r2SCAN+rVV10 gives W(NtBu)2(NMe2)2 adsorbed on bare Ta(110) (adsorbed without dissociation, 0.81/nm²) (remark: this method missed its lab check; at best metastable, as a reacted form is lower in r2SCAN+rVV10) an adsorption energy (negative if bound) of -5.20 eV. r2SCAN ΔSCF on r2SCAN+rVV10 geometries gives a Ti atom (bonded to 4 N, and to 2 O of the surface) of intact adsorbed Ti(NMe2)4 on clean m-ZrO$_{2}$($\bar{1}$11) (adsorbed at a surface density of 0.75 × 10¹⁴ per cm²) (remark: not checked against measurements; less sure for a transition metal in a compound) a core-level Ti 2p3/2 binding-energy shift (relative to Ti bonded to 4 N in gaseous Ti(NMe2)4) of 0.84 eV, an initial-state part of the Ti 2p3/2 shift (relative to Ti bonded to 4 N in gaseous Ti(NMe2)4) of 1.92 eV and a final-state (screening) part of the Ti 2p3/2 shift (relative to Ti bonded to 4 N in gaseous Ti(NMe2)4) of -1.08 eV. LAK ΔSCF on r2SCAN geometries gives an O atom (of a hydroxyl; neighbours Zn at 1.90 Å (which has 4 O), Zn at 1.95 Å (4 O), Ga at 2.26 Å (5 O); H at 1.005 Å; 1.01 Å from the defect) at interstitial H (charge +1; as a hydroxyl; nearest metals Ga at 2.3 Å, Zn at 2.4 Å, Zn at 2.4 Å, Ga at 2.7 Å and Ga at 3.0 Å) in amorphous indium gallium zinc oxide with an atomic ratio of In:Ga:Zn = 1:4:1 (remark: a learned potential made the glass; without the cell's charged background, about 0.2 eV higher per unit of positive charge) a core-level O 1s binding-energy shift (relative to its element's mean in the defect-free film) of 0.78 eV. rev-vdW-DF2 predicts that a parallel bilayer of CdCl2 on ZrSe2 midway between AbC AbC and AbC BcA stacking (sites lettered from the bottom, anions in capitals, strained to a common lattice) (remark: not checked against measurements) has an electrostatic potential step (vacuum above minus below) of 54.8 mV. optB88-vdW//rev-vdW-DF2 gives Ru(EtCp)2 adsorbed on Al-terminated RuAl(100) precovered with 1.9 CH3CH(CH2)CH3 per nm² (supercell area of 1.61 nm²) (remark: the same calculation in rev-vdW-DF2 missed its lab check on clean surfaces) an adsorption energy (negative if bound) of -1.40 eV and a change in adsorption energy from the clean surface (positive if weaker) of -0.52 eV. r2SCAN gives an O atom (bonded to 3 In and 1 Zn; 3.24 Å from the defect) at interstitial H (charge +1; as a hydroxyl; nearest metals In at 2.6 Å, In at 2.6 Å, Zn at 2.7 Å, Zn at 2.7 Å and In at 3.0 Å) in amorphous indium gallium zinc oxide with an atomic ratio of In:Ga:Zn = 5:1:6 (remark: not checked against measurements; a learned potential made the glass; without the cell's charged background, about 0.2 eV higher per unit of positive charge; with the core hole its sign may differ) an initial-state O 1s binding-energy shift (relative to its element's mean in the defect-free film) of 0.02 eV and an initial-state O 1s binding-energy shift (relative to the same atom without the defect) of 0.07 eV. HSE06 predicts that lithium substituting for magnesium next to lithium substituting for magnesium in periclase (MgO) (charge 0, spin 1, about D2h symmetry, nucleus: Mg with 6 O at 2.04 to 2.12 Å, 2.1 Å from the atom with the most spin, mean of 4 alike) (remark: HSE06, which gave the structure, may spread the hole too far) has a quadrupole coupling eQVzz/h of ²⁵Mg of 1.73 MHz, a field-gradient asymmetry η of 0.79, a net spin on the atom (in its Voronoi cell) of -0.001 electrons, a net s spin on the atom (in its PAW sphere) of -0.002 electrons and a net d spin on the atom (in its PAW sphere) of 0.001 electrons. DD-PBE0 on HSE06 geometries gives carbon substituting for boron next to silicon substituting for boron in c-BN (charge +1, spin 1/2, about Cs symmetry, nucleus: B with 4 N at 1.54 to 1.57 Å, 2.32 Å from the atom with the most spin, mean of 2 alike) (remark: this charge is never the stable one) an isotropic ¹¹B hyperfine coupling a of 20.0 MHz, an axial ¹¹B hyperfine coupling b (A∥ = a + 2b) of 1.54 MHz, a quadrupole coupling eQVzz/h of ¹¹B of 0.42 MHz and a net spin on the atom (in its Voronoi cell) of 0.021 electrons. ωB97M(2) with measured sublimation enthalpies predicts that the reaction Cu(hfac)(vtms)(g) + 11/2 H2O2(g) → Cu(s) + vtms(g) + 5 CO2(g) + 3 H2O(g) + 6 HF(g) (hfac: hexafluoroacetylacetonate, vtms: vinyltrimethylsilane, SiC5H12) (remark: the same calculation in ωB97M-V missed its lab check) has a reaction enthalpy at 298 K of -20.15 eV. binary-encounter-Bethe (BEB) theory on G0W0 levels//ωB97X-D3(BJ) predicts that gaseous BF2Br (name: bromodifluoroborane) (remark: not checked against measurements) has an electron energy at the peak of the ionization cross section of 86 eV. r2SCAN gives the bromine interstitial in VSi$_{2}$ (P6$_{2}$22, #180) (lowest-energy site, Br kicks out Si and occupies its site, Br coordinated by 5 V and 9 Si, host Si displaced off-lattice, Br referenced to HBr with H$_{2}$ as by-product) (remark: not checked against measurements; the lowest interstitial has a host atom off its site, which may take a high barrier to reach; in the undisturbed crystal it would dissolve less, bind to vacancies much more strongly and perhaps move faster) a solution energy (without zero-point energy) of 8.56 eV and a solution energy (with zero-point energy) of 8.57 eV. RPBE//rev-vdW-DF2 predicts that atomic Br adsorbed on Sc/Si-terminated ScSi(010) (axes c < a < b) (remark: the same calculation in rev-vdW-DF2 missed its lab check on binding energies) has a harmonic free energy of adsorption at 10 Pa (200 °C) of -3.01 eV, a harmonic free energy of adsorption at 10 Pa (300 °C) of -2.81 eV and a harmonic free energy of adsorption at 10 Pa (400 °C) of -2.61 eV. RPBE//r2SCAN+rVV10 gives the etch step (*O)Si(OH)3 + H2O(g) + H2O(g) → *OH + H2O(g) + Si(OH)4(g) (H2O breaking the last Si-O back bond, with a second H2O as the proton's relay; once the site has reacted with 2 H2O) on amorphous SiO2 with 1.4 free OH per nm² (at the Si that starts bonded to O at 1.62, O at 1.62, O at 1.63 and O at 1.64 Å, whose 1.64 Å bond breaks, 1.45 nm² cell) (remark: r2SCAN+rVV10 missed its lab check on barriers; a higher saddle may lie on the way; one patch of a glass that a learned potential made; one site of one small amorphous model; the surface is metastable, as it has a lower form) an activation barrier (from the adsorbed state) of 1.11 eV, a transition-state energy (relative to the separated reactants) of 0.79 eV, a reverse barrier (from the adsorbed products) of 0.86 eV and an overall barrier (largest rise from any state to a later one, desorption included) of 1.11 eV. r2SCAN predicts that a Ga atom (bonded to 4 O; 2.79 Å from the defect) at an O vacancy with one H 2.6 Å away (charge -1; as H on metal; the missing O was bonded to 4 Ga; the metals nearest to the vacant site are Ga at 1.5 Å, Ga at 1.8 Å, Ga at 2.3 Å, Ga at 2.3 Å and Ga at 3.3 Å) in amorphous Ga2O3 (remark: not checked against measurements; a learned potential made the glass; metals trap two of the electrons; without the cell's charged background, about 0.2 eV higher per unit of positive charge; with the core hole its sign may differ) has an initial-state Ga 1s binding-energy shift (relative to its element's mean in the defect-free film) of -0.51 eV and an initial-state Ga 1s binding-energy shift (relative to the same atom without the defect) of -0.21 eV. rev-vdW-DF2 gives Ni substituting for one Si atom at a depth of 4.6 Å in Si/Ti-terminated C54-TiSi$_{2}$(131) (indices refer to a cell with a < b < c) (remark: this method missed its lab check on pure metals) a substitution energy (Ni taken from ferromagnetic solid Ni, Si returned to solid Si) of 1.13 eV. rev-vdW-DF2 predicts that atomic H adsorbed on Mo(110) precovered with 1.7 PhMe per nm² (supercell area of 1.75 nm²) (remark: the search may have missed a lower arrangement of the layer) has a shortest bond from adsorbate H to surface Mo of 1.94 Å. DD-r2SCAN predicts that nitrogen substituting for oxygen next to yttrium substituting for hafnium in hafnon (HfSiO$_{4}$) (lowest-energy configuration for each charge state) (remark: the pair may not be bound; the supercell may bias an open shell's anisotropy; not checked against measurements) has a slope of the formation energy with tensile biaxial strain in the (001) plane (charge -1, Fermi level at the valence band top) of -243 meV/%, a slope of the formation energy with tensile strain under uniaxial stress along [100] (charge -1, Fermi level at the valence band top, minimum over orientations) of -140 meV/% and a slope of the formation energy with tensile strain under uniaxial stress along [100] (charge -1, Fermi level at the valence band top, maximum over orientations) of -90 meV/%. LAK ΔSCF on r2SCAN geometries predicts that the nearest metal to an H on metal at an O vacancy holding one H (charge +1) in amorphous indium gallium zinc oxide with an atomic ratio of In:Ga:Zn = 2:1:1 (remark: not checked against measurements; a learned potential made the glass; some sites include a lasting rearrangement of the glass) has a scatter (1σ) of the core-level In 3d binding-energy shift (over 9 sites where that is In) of 0.22 eV and a scatter (1σ) of the core-level Zn 2p binding-energy shift (over 7 sites where that is Zn) of 0.24 eV. r2SCAN on HSE06 geometries predicts that calcium substituting for gallium next to magnesium substituting for gallium in wurtzite GaN (charge 0, spin 1, about C1 symmetry, nucleus: Ga with 4 N at 1.93 to 1.95 Å, 5.38 Å from the atom with the most spin) (remark: the isotropic part lacks core polarization; in a test radical the isotropic part was over 25% off the all-electron value) has an isotropic ⁶⁹Ga hyperfine coupling a of -43.3 MHz and an axial ⁶⁹Ga hyperfine coupling b (A∥ = a + 2b) of 1.23 MHz. LAK on r2SCAN geometries gives a Ga atom (bonded to 4 O at 1.80 to 1.88 Å) (the higher in coupling of 2 such) in amorphous GaZnO_x (Ga/Zn = 1/1) (melt-quench model no. 6, without defects) (remark: such values missed their lab check; a learned potential made the glass; the sign means little, as η is near 1) a quadrupole coupling C_Q of ⁷¹Ga of -10.7 MHz. PBEsol ΔSCF on r2SCAN geometries predicts that Hf on Y's site in cubic Y2O3 (Ia-3) (charge -1, on the Y site with 6 O at 2.25 to 2.33 Å, atom: Hf with 6 O at 2.08 to 2.76 Å, part of the defect) (remark: such values missed their lab check, which had only other elements; the frozen core may make Hf's shifts 10 to 20% too large) has a core-level Hf 4f binding-energy shift (relative to Hf on Y's site at charge +1) of -1.36 eV. rev-vdW-DF2 predicts that an ordered monolayer of the alkyne C10H18 (R-C≡CH → RCC* + ½ H2, R = octyl) on Ir(111) (clean surface) (coverage 5.24 molecules nm⁻², 1 per surface cell) (remark: not checked against measurements) has a work function of the uncoated surface of 5.79 eV. rev-vdW-DF2//r2SCAN+rVV10 predicts that the reaction SiH2Cl2 → SiH2Cl* + Cl* (dissociative adsorption) on bare Si(100) in the buckled-dimer p(2×2) phase (cell area 1.18 nm²) (remark: r2SCAN+rVV10 missed its lab check on barriers; a barrierless path may exist) has an activation barrier (from the adsorbed state) of 0.08 eV, a transition-state energy (relative to the separated reactants) of -0.39 eV, a reverse barrier of 1.82 eV and an overall barrier (largest rise from any state to a later one) of 0.08 eV. r2SCAN+rVV10 gives the band of the symmetric C-H stretch of CH2 bonded to C and Zn (one mode per cell) at the reacting site after the step ZnEt2 → ZnEt* + Et* on bare (0001)-oriented Ru (1.0 nm² surface cell) (remark: the product may have lower forms) a mean length of the stretching bonds of 1.096 Å and a Cartesian force constant between the bond's two atoms (along the bond) of 29.4 eV/Å². r2SCAN+rVV10 gives O-deficient, Al-doped monoclinic ZrO$_{2}$ (P21/c), 12.5% of cation sites holding Al and 3.12% of O sites empty for charge neutrality (epitaxial constraint: polar phase (001), biaxial strain -2%, orientation of lowest energy for this phase, 1 SQS, Zr$_{28}$Al$_{4}$O$_{62}$) (remark: not checked against measurements; the polar phase is strongly distorted) an energy relative to the polar Pca21 film of -27.6 meV per formula unit. transition-state theory with Eckart tunneling on ωB97M-V//ωB97X-D3(BJ) gives the bimolecular gas-phase exchange MoO$_{2}$(CH$_{3}$)Br + Al(CH$_{3}$)$_{3}$ → MoO$_{2}$(CH$_{3}$)$_{2}$ + Al(CH$_{3}$)$_{2}$Br (remark: not checked against measurements; a lower saddle may exist; overstated, as the saddle lies below the reactants) a log10 of the rate constant in cm³ molecule⁻¹ s⁻¹ (100 °C, high-pressure limit) of -10.3, a log10 of the rate constant in cm³ molecule⁻¹ s⁻¹ (200 °C, high-pressure limit) of -11.5, a log10 of the rate constant in cm³ molecule⁻¹ s⁻¹ (300 °C, high-pressure limit) of -12.3 and a log10 of the rate constant in cm³ molecule⁻¹ s⁻¹ (400 °C, high-pressure limit) of -12.8. DD-PBE0 on HSE06 geometries predicts that hafnium substituting for indium next to zinc substituting for indium in c-In$_{2}$O$_{3}$ (charge +1, spin 1/2, on the In site with 6 O at a mean 2.19 Å and the In site with 6 O at a mean 2.19 Å, about C1 symmetry, nucleus: Hf with 6 O at 2.04 to 2.20 Å, part of the defect, 5.07 Å from the atom with the most spin) (remark: a lower, rearranged state exists) has a net spin on the atom (in its Voronoi cell) of 0.000 electrons. HSE06 + a hydrogenic model with r2SCAN's band mass predicts that P on Te's site in trigonal Te (P3121) (remark: an unsure finite-size correction; spin-orbit coupling matters here, and is left out; this method missed its lab check) has a transition level below conduction band (0/-1) of 0.61 eV. HISS + transition-state theory with r2SCAN prefactors predicts that V_O in amorphous In-Ga-O (In:Ga = 3:1 at. ratio) (sample average) (remark: a learned potential made the glass; not checked against measurements) has a log10 of the defect's diffusivity in cm²/s (at 100 °C, Fermi level at the conduction band minimum, with trapping at charge 0) of -22.2, a log10 of the defect's diffusivity in cm²/s (at 200 °C, Fermi level at the conduction band minimum, with trapping at charge 0) of -17.7 and a log10 of the defect's diffusivity in cm²/s (at 300 °C, Fermi level at the conduction band minimum, with trapping at charge 0) of -14.8. ωB97M-V/SMD//B3LYP-D4 predicts that Si-Si bond cleavage in Si(SiH$_{3}$)(OH)$_{2}$-SiH$_{3}$ (a cluster model of silicon) by HF in aqueous solution (no additional explicit waters, 1 M etchant, direct pathway without adduct formation) (remark: this method missed its lab check) has a Gibbs energy barrier at 25 °C (largest rise from the reactants or any minimum reached first) of 152.6 kJ/mol, a log10 of the Eyring rate per bond in s⁻¹ (25 °C, 1 mol/L of etchant) of -13.9 and a log10 of the second-order Eyring rate constant per bond in L mol⁻¹ s⁻¹ (25 °C, dilute limit) of -13.9. DD-PBE0 predicts that interstitial Cl in amorphous In-Zn oxide (In:Zn = 1:3) (remark: a learned potential made the glass; not checked against measurements; a lower hop is often missed; one hop doesn't show how mobile it is) has a standard deviation over sites of the lowest single-hop barrier (charge -1, Cl moves to another place) of 0.59 eV. HSE06 ΔSCF on r2SCAN geometries predicts that an In atom (neighbours O at 2.04, 2.15, 2.25, 2.25 and 2.44 Å; H at 1.77 Å; nearest metal Ga at 3.29 Å; 1.77 Å from the defect) at interstitial H (charge -1; as H on metal; nearest metals In at 1.8 Å, Ga at 2.5 Å, Ga at 2.8 Å, Ga at 2.9 Å and Ga at 3.0 Å) in amorphous InGaO_x (In/Ga = 2/1) (remark: not checked against measurements; a learned potential made the glass; usually not the lowest form at this charge; includes a lasting rearrangement of the glass; without the cell's charged background, about 0.2 eV higher per unit of positive charge) has a core-level In 3d binding-energy shift (relative to its element's mean in the defect-free film) of -0.20 eV.